DFT results

crystal & symmetry & system & method & remark & result \\
\hline
antipolar Pbca phase of Hf₀.₂₅Zr₀.₇₅O₂ with 6.25% Ti substitution on the cation sublattice & - & fully relaxed, single Zr₂₃Hf₇Ti₂O₆₄ SQS & r2SCAN+rVV10 & - & average volume per cation 33.11 Å^3 \\
gas-phase formation of SiCl(OH)₃ and HCl from SiCl₂(OH)₂ and H₂O by protonolysis & - & - & transition-state theory with Eckart tunneling on PBE0-D3(BJ)//ωB97X-D3(BJ) & the same calculation in ωB97M-V missed its lab check on rates; part of the path wasn't followed, so the barrier may be higher & log₁₀ of the second-order rate constant (cm³ molecule⁻¹ s⁻¹) in the infinite-pressure limit at 100 °C -21.7; log₁₀ of the second-order rate constant (cm³ molecule⁻¹ s⁻¹) in the infinite-pressure limit at 200 °C -20.2; log₁₀ of the second-order rate constant (cm³ molecule⁻¹ s⁻¹) in the infinite-pressure limit at 300 °C -19.2; log₁₀ of the second-order rate constant (cm³ molecule⁻¹ s⁻¹) in the infinite-pressure limit at 400 °C -18.4 \\
reaction chd* → cyclo[CH2CHCHCHCHCH]* + H* on Mo(110) precovered with 2.3 acac per nm² & - & 1.75 nm² cell, acac: acetylacetonate, chd: 1,3-cyclohexadiene & harmonic transition-state theory on r2SCAN+rVV10//rev-vdW-DF2 & the same calculation in rev-vdW-DF2 missed its lab check on clean surfaces' barriers; the layer has a lower arrangement that the search missed; any barrier to entering the layer is left out; may be too fast, as any rise to the separated fragments isn't counted & log10(reaction probability per collision from the gas) at 300 °C, site blocking by the layer ignored 0.0 \\
Au & Fm3̄m, #225 & Ta solute substituting for Au at the 60° dislocation with Burgers vector 1/2⟨110⟩, slip vector 1/2⟨110⟩ on (111), line sense along ⟨110⟩, one defect per 8.7 Å of dislocation length & r2SCAN on PBEsol geometries & this method missed its lab check in other metals; only the best place tried, as it's hardly bound or is repelled & E_b to the dislocation, positive if attractive -0.05 eV \\